First-principles data

## ALD surface step Rh(CH2CHCH2)3* + O* → Rh(CH2CHCH2)2* + CH2CHCH2O* on Rh(111) with 10.2 nm⁻² of preadsorbed O, supercell area of 1.57 nm²
RPBE//rev-vdW-DF2 results
remark: an adsorbed state may be short-lived; only an estimate, as no saddle converged
energy barrier measured from the isolated adsorbed reactants: 1.01 eV

## step MoCl4* + Si* → MoCl3* + SiCl* on Si-terminated tetragonal MoSi2(112) at a pre-existing Si coverage of 16.9 per nm², supercell area of 1.24 nm²
r²SCAN+rVV10//rev-vdW-DF2 results
remark: the same calculation in rev-vdW-DF2 missed its lab check on clean surfaces' barriers; the surface itself rearranges; the layer rearranges into a lower form than its reference; the layer has a lower arrangement that the search missed
energy barrier measured from the isolated adsorbed reactants: 0.39 eV

## the reaction Hf(NH2)F3* + H* → Hf(NH2)F2* + HF* on Hf/N-terminated HfN(100)
optB88-vdW//rev-vdW-DF2 results
remark: the same calculation in rev-vdW-DF2 missed its lab check; a lower path, on which other bonds change too, may exist; freeing the products takes more than this barrier; a much lower path may exist; the saddle is mainly another motion than the bond's breaking; a reactant or product has no intact minimum
energy barrier measured from the isolated adsorbed reactants: 3.22 eV

## elementary step cyclo[CCCH2CH2CH(O)CCH2CH]* + O* -> cyclo[CCCH2CH2CH(O)CCHCH]* + OH* on the Ir(100) surface
optB88-vdW//rev-vdW-DF2 results
remark: the same calculation in rev-vdW-DF2 missed its lab check
energy barrier measured from the isolated adsorbed reactants: 1.13 eV

## surface reaction HfI4* + SiI3* → HfI3* + SiI4* on the Si-terminated HfSi(210) surface (axes b < c < a)
rev-vdW-DF2 results
remark: this method missed its lab check; an adsorbate has partly split; close to its periodic image, so may depend on the cell's size; the barrier may be too low, as DFT didn't follow the whole path; a much lower path may exist
energy barrier measured from the isolated adsorbed reactants: 1.33 eV

## reaction Zr(CH3O)(MeCp)2(CH3)* + H* → Zr(MeCp)2(CH3)* + CH3OH* on Si-terminated ZrSi2(021) (axes c < a < b)
r²SCAN+rVV10//rev-vdW-DF2 results
remark: the same calculation in rev-vdW-DF2 missed its lab check; only an estimate, as no saddle converged
energy barrier measured from the isolated adsorbed reactants: 2.10 eV

## ALD surface step CH3OH* + O* → CH3O* + OH* on Mo(110) with 6.2 nm⁻² of preadsorbed O, supercell area of 1.12 nm²
RPBE//rev-vdW-DF2 results
energy barrier measured from the isolated adsorbed reactants: 0.44 eV
Ea,rev (from separately adsorbed products): 0.75 eV
ΔETS relative to the clean surface (gas-phase reference for both): 0.51 eV

## Ni(CH2CHCH2)2* + H* → Ni(CH2CHCH2)* + CH3CHCH2* step on the (111) surface of NiSi, Ni/Si-terminated and precovered with 2.6 H per nm², supercell area of 1.16 nm²
RPBE//rev-vdW-DF2 results
remark: the layer rearranges into a higher form than its reference, and a lower one may exist
energy barrier measured from the isolated adsorbed reactants: 0.59 eV
ΔETS relative to the clean surface (gas-phase reference for both): 0.45 eV

## *TiCl4 + *SiCl3 → *TiCl3 + *SiCl4 on the mixed Si/Ti-terminated Ti5Si3(0001) surface
RPBE//rev-vdW-DF2 results
remark: the program warned about an electronic state; a much lower path may exist; only an estimate, as no saddle converged; further bonds break past the saddle
energy barrier measured from the isolated adsorbed reactants: 2.04 eV

## reaction TiF4* + Si* → TiF3* + SiF* on Si/Ti-terminated C54-TiSi2(131) (axes a < b < c)
r²SCAN+rVV10//rev-vdW-DF2 results
remark: the same calculation in rev-vdW-DF2 missed its lab check
energy barrier measured from the isolated adsorbed reactants: 1.10 eV

## ALD surface step HCOOH* + Cl* → HCOO* + HCl* on Ru(0001) with 5.9 nm⁻² of preadsorbed Cl, supercell area of 1.02 nm²
RPBE//rev-vdW-DF2 results
remark: the saddle is mainly another motion than the bond's breaking
energy barrier measured from the isolated adsorbed reactants: 1.01 eV
Ea,rev (from separately adsorbed products): 0.58 eV
ΔETS relative to the clean surface (gas-phase reference for both): 0.69 eV